Crystal & Symmetry & Functional & Remark & ΔE_f [eV per atom] \\
\hline
Hf2B3C & Imm2 & DFT-r2SCAN & - & -0.7 \\
Pd2LiAu4 & Immm, No. 71 & DFT-r2SCAN & - & -0.2 \\
CoLaC2 & Cc, No. 9 & AM05 & doubtful: it includes the strain energy of another functional's geometry & -0.3 \\
SnTiBa2O6 & Fm-3m, No. 225 & DFT-PBEsol & - & -2.8 \\
CaPdAuGa2 & P4/nmm & DFT-HSE06 & doubtful: it includes the strain energy of another functional's geometry & -0.7 \\
HfTi2Si3 & C2 & DFT-PBEsol & - & -0.8 \\
Al2Ga3InN6 & C2, No. 5 & r2SCAN+D3(BJ) & doubtful: it includes the strain energy of another functional's geometry & -0.9 \\
Ru4Ni3PtAl8 & I4/mmm & SevenNet-l3i5 (machine-learned potential) & - & -0.8 \\
W4IrRh3Ni16 & P-43m & DFT-PBEsol & - & -0.1 \\
AgMgCa2Sr2 & P-1, No. 2 & vdW-DF-cx & doubtful: it includes the strain energy of another functional's geometry & -0.1 \\
Sn2AuLa5 & Pbam, No. 55 & DFT-HSE06 & - & -0.8 \\
SnAuNi2 & I4/mmm, No. 139 & DFT-r2SCAN & - & 0.0 \\